First-principles data

NiZnAs in F-43m, No. 216, substitutional Al on the Zn site (Al_{Zn}), 1 in 8; LDA (remark: doubtful: it includes the strain energy of another functional's geometry); energy of substitution: -0.85 eV
ytterbium oxybromide (YbOBr) in P4/nmm, No. 129, sheet, 2 layers; HSE06+D3(BJ) (remark: doubtful); vacuum work function: 7.57 eV
Ag2HgSiS4 in Pmn2_1, No. 31; optPBE-vdW (remark: doubtful: it includes the strain energy of another functional's geometry); E_form: -0.39 eV atom⁻¹
AgZn4 in I4/m, (110) surface, 13.0 Å film; LDA; calculated Eg: 0.00 eV
CuZn2GaSe4 in R3m, neutral Se vacancy (next to 1 Ga and 3 Zn), 32-atom cell, from the pure elements; PBEsol; ΔEf: 2.34 eV
HfGe2, (100) film, about 8 Å thick, with Sn for the outermost Ge; optB88-vdW; density of states within about 0.2 eV of the Fermi energy: 0.617 states/eV per atom
Nb2IrRh in P4/mmm, Hf substituting for Nb, 1 in 16; r²SCAN+SOC (remark: doubtful: it includes the strain energy of another functional's geometry); energy of substitution: -0.58 eV
Sc16SeS in P-62m; PET-MAD-S 1.6 (machine-learned potential); E_form: -0.45 eV atom⁻¹
Ti3Zn2N in P4_132, No. 213, (001) facet, 5.1 Å film; HISS (remark: doubtful: it includes the strain energy of another functional's geometry); surface energy per unit area: 2.29 J/m^2
K3Na2I5 in Immm, No. 71, substitutional Te on the I site (Te_{I}) (next to 4 K and 2 Na), 1 in 15; HSE06; energy of substitution: 2.45 eV
Ti4Ru3 in R-3; PBEsol; V/N: 14.4 Å³ per atom
Hf2InN in P63/mmc, Zr substituting for Hf, 1 in 16; vdW-DF2; density of states within about 0.4 eV of the Fermi energy: 0.362 states/eV per atom
ScPt5Pd2 in I4/mmm, neutral Pt-on-Pd antisite, 32-atom cell; PBEsol (remark: doubtful: it relaxed to a cell whose proportions differ from the given one's by over 8%); density of states within about 0.4 eV of the Fermi energy: 0.889 states/eV per atom
K2TaNbO6 in Imm2, No. 44; HSEsol; calculated Eg: 3.43 eV [expt.: KTa0.5Nb0.5O3 (alloy): band gap 3.6 eV]
NaIrS2 in P-3m1; HSE06; calculated Eg: 2.24 eV
SrAu2ZnGa in I-4m2, No. 119, substitutional Cd on the Ga site (Cd_{Ga}), 1 in 5; AM05 (remark: doubtful: it includes the strain energy of another functional's geometry); energy of substitution: 0.42 eV